crystal & system & method & bond angle between the newly attached and departing groups [deg] \\
\hline
the first intermediate in the aqueous cleavage of the Zr-O bond of Zr(OH)3-OZr(OH)3 (a cluster model of ZrO2) by HF2⁻ & 3 further explicit waters, etchant at 1 mol/L, a path on which the metal first binds the new group; at this point: with the bond whole and a new group other than water on the metal & B3LYP-D4/C-PCM & 84 \\